r2SCAN-D4/SMD//B3LYP-D4 gives the aqueous cleavage of the Si-Si bond of Si(OSiH3)2(SiH3)-SiH3 (a cluster model of silicon under its native oxide) by HF (plus 3 explicit H2O, etchant conc. 1 M, proceeding associatively) (remark: this method missed its lab check) a ΔG‡(25 °C, largest rise from reactants or any earlier minimum) of 79.2 kJ mol⁻¹ and a decadic logarithm of the Eyring–Polanyi rate per bond in s⁻¹ at 25 °C with etchant at 1 mol dm⁻³ of -1.1.
LC-ωPBE-D3(BJ)/SMD//B3LYP-D4 predicts that the aqueous cleavage of the Si-O bond of Si(CH2NH2)(OH)2-OSiH3 (a cluster model of a low-k film or a silane's monolayer) by HF2⁻ (plus 3 explicit H2O, etchant conc. 1 M, proceeding associatively) (remark: this method missed its lab check) has a ΔG‡(25 °C, largest rise from reactants or any earlier minimum) of 50.0 kJ mol⁻¹ and a decadic logarithm of the Eyring–Polanyi rate per bond in s⁻¹ at 25 °C with etchant at 1 mol dm⁻³ of 4.0.
ωB97M-V/SMD//B3LYP-D4 gives aqueous Si–N bond cleavage by HF2⁻ at a SiH-NH corner site of the Si4(NH)6 cage model of silicon nitride (other corners H-terminated) (plus 3 explicit H2O, etchant conc. 1 M, proceeding associatively) (remark: this method missed its lab check; ωB97M-V's Si-N barriers are far below those from measured etch rates) a ΔG‡(25 °C, largest rise from reactants or any earlier minimum) of 33.5 kJ mol⁻¹, a decadic logarithm of the Eyring–Polanyi rate per bond in s⁻¹ at 25 °C with etchant at 1 mol dm⁻³ of 6.9 and a log_10 of the second-order transition-state theory rate constant per bond in M⁻¹ s⁻¹ (25 °C, dilute limit) of 6.9.
ωB97M-V/SMD//B3LYP-D4 predicts that the wet chemical oxidation of the Si-Si bond of Si(OH)3-SiH3 (Si cluster model) with aqueous H2O2 (reactants plus 2 explicit H2O, etchant conc. 1 M, multistep oxidative route) (remark: this method missed its lab check) has a ΔG‡(25 °C, largest rise from reactants or any earlier minimum) of 94.8 kJ mol⁻¹, a decadic logarithm of the Eyring–Polanyi rate per bond in s⁻¹ at 25 °C with etchant at 1 mol dm⁻³ of -3.8 and a log_10 of the second-order transition-state theory rate constant per bond in M⁻¹ s⁻¹ (25 °C, dilute limit) of -3.8.
r2SCAN-D4/SMD//B3LYP-D4 gives Si–Si bond oxidation by H2O2 in water (SiH2(OH)-Si(GeH3)3 cluster model of SiGe) (3 additional explicit water molecules, 1 M etchant, stepwise oxidation, alternative to the lowest pathway found) (remark: this method missed its lab check) a ΔG‡(25 °C, largest rise from reactants or any earlier minimum) of 60.2 kJ mol⁻¹.
LC-ωPBE-D3(BJ)/SMD//B3LYP-D4 gives the wet-etch step in which aqueous OH⁻ breaks the Si-O bond of the SiO2 cluster model Si(OH)2F-OSi(OH)3 (1 further explicit water, etchant at 1 mol/L, an alternative to the lowest path found, associative path) (remark: this method missed its lab check; with so few waters the separated reactants lie too high, so the etchant seems too reactive) a ΔG‡(25 °C, largest rise from reactants or any earlier minimum) of 43.3 kJ mol⁻¹.
PBE0-D3(BJ)/SMD//B3LYP-D4 predicts that NH3-mediated Si–O bond scission in the SiO2 model cluster Si(OH)F2-OSiH3 in water (plus 3 explicit H2O, etchant conc. 1 M, proceeding associatively) (remark: this method missed its lab check) has a free energy of activation ΔG_act (25 °C, max. rise from reactants or any prior minimum, even off-path) of 75.0 kJ mol⁻¹ and a decadic logarithm of the Eyring–Polanyi rate per bond in s⁻¹ at 25 °C with etchant at 1 mol dm⁻³ of -0.4.
ωB97M-V/C-PCM//B3LYP-D4 predicts that HF-mediated Ge–O bond scission in the GeO2 model cluster Ge(OH)3-OGeH3 in water (plus 3 explicit H2O, etchant conc. 1 M, proceeding associatively) (remark: this method missed its lab check) has a ΔG‡(25 °C, largest rise from reactants or any earlier minimum) of 49.4 kJ mol⁻¹ and a decadic logarithm of the Eyring–Polanyi rate per bond in s⁻¹ at 25 °C with etchant at 1 mol dm⁻³ of 4.1.